crystal, system, method, remark, result
"1,3-cyclohexadiene dissociation (C6H8* → cyclo-CH2CHCHCHCHCH* + H*) on Ru(0001)", "chd: 1,3-cyclohexadiene", RPBE//rev-vdW-DF2, -, activation barrier from the adsorbed reactant 0.10 eV; energy of the transition state relative to the gas-phase reactant -0.62 eV
"SiClI* -> SiCl* + I* on PtSi(011) with Si termination, in the b < a < c setting", -, RPBE//rev-vdW-DF2, -, activation barrier from the adsorbed reactant 0.03 eV
reaction Rh(acac)(CO)2* → Rh(CH3C(O)CHC(CH2)O)(CO)2* + H* on Rh(211), acac: acetylacetonate, rev-vdW-DF2, this method missed its lab check, activation barrier from the adsorbed reactant 0.53 eV; energy of the transition state relative to the gas-phase reactant -3.59 eV
"Mo(C6H6)(CO)3(ads) → Mo(C6H6)(CO)2(ads) + CO(ads) on O-covered Mo(110), initial O coverage 11.4 atoms nm⁻²", cell cross-section 1.75 nm^2, r2SCAN+rVV10//rev-vdW-DF2, "the same calculation in rev-vdW-DF2 missed its lab check on clean surfaces' barriers; the layer rearranges into a higher form than its reference, and a lower one may exist; the layer has a lower arrangement that the search missed", activation barrier from the adsorbed reactant 0.33 eV; reverse activation barrier from the separately adsorbed products 1.51 eV
surface step NH(ads) → H(ads) + N(ads) on C54-phase TiSi2(111) with Si termination, -, optB88-vdW//rev-vdW-DF2, the same calculation in rev-vdW-DF2 missed its lab check, activation barrier from the adsorbed reactant 1.21 eV
reaction C2H6* → 2 CH3* on Ni-terminated δ-Ni2Si(100) (axes b < a < c), -, rev-vdW-DF2, this method missed its lab check, activation barrier from the adsorbed reactant 1.87 eV; energy of the transition state relative to the gas-phase reactant 1.49 eV
Al(CH3)2Cl* dissociation to Al(CH3)Cl* and CH3* on Al–Ni-terminated NiAl(110) with an adlayer of 12.8 Al atoms nm⁻², cell cross-section 0.94 nm^2, r2SCAN+rVV10//rev-vdW-DF2, the same calculation in rev-vdW-DF2 missed its lab check on clean surfaces' barriers, "activation barrier from the adsorbed reactant 0.17 eV; energy of the transition state relative to the gas-phase reactant -1.08 eV; energy of the transition state less that on the clean surface, both relative to the gas -0.06 eV"
*SiI2 → *SiI + *I on the Ni/Si-terminated NiSi(111) facet, -, optB88-vdW//rev-vdW-DF2, "the same calculation in rev-vdW-DF2 missed its lab check; the surface itself rearranges; a bond is so stretched that an adsorbate may be little more than its pieces; the saddle has no imaginary mode on a rigid slab; the barrier may be too low, as DFT didn't follow the whole path", activation barrier from the adsorbed reactant 0.04 eV
reaction Mo(CH3NCH2)(N(CH3)2)* → Mo(N(CH3)2)* + CH3NCH2* on Si-terminated tetragonal MoSi2(112), -, rev-vdW-DF2, this method missed its lab check, activation barrier from the adsorbed reactant 1.28 eV
CHCC* → CCC* + H* on the Al-terminated θ-CuAl2(001) surface, -, r2SCAN+rVV10//rev-vdW-DF2, the same calculation in rev-vdW-DF2 missed its lab check; the surface itself rearranges, activation barrier from the adsorbed reactant 2.03 eV
breakdown of SiCl3CH3 already adsorbed on iridium (111) into CH3* and SiCl3*, -, RPBE//rev-vdW-DF2, "only an estimate, as no saddle converged; the reactant is unbound in this method, so this means little", activation barrier from the adsorbed reactant 1.11 eV
CH3OH* dissociation into CH3* and OH* on the Al/Co-terminated CoAl(110) surface, -, rev-vdW-DF2, this method missed its lab check; the program warned about an electronic state, activation barrier from the adsorbed reactant 1.21 eV; energy of the transition state relative to the gas-phase reactant 0.60 eV